{"compound": "single Ti adatom at a close-packed step on the Nb(110) surface", "method": "DFT-PBEsol", "remark": "functionals disagree on its spin", "energy change on moving from the terrace to the foot of the step [eV]": -1.131}
{"compound": "isolated Ir atom adsorbed at the B-type ledge of Pt(111) (triangular microfacet geometry)", "method": "DFT-PBEsol", "remark": "functionals disagree on its spin", "energy change on moving from the terrace to the foot of the step [eV]": -1.258}
{"compound": "single tantalum adatom at an A-type step, with its square microfacet, on Re(0001)", "method": "DFT-PBEsol", "energy change on moving from the terrace to the foot of the step [eV]": -1.301}
{"compound": "single zinc adatom at an A-type step, with its square microfacet, on Al(111)", "method": "DFT-PBEsol", "energy change on moving from the terrace to the foot of the step [eV]": -0.721}